Computed values

Within r2SCAN+rVV10, Tl4Ge2Te5 (P-1) is found to have a magnetization M of 0.00 μB per atom. Within r2SCAN, PbHgMoO5 (C2/c) is found to have a magnetization M of 0.00 μB per atom.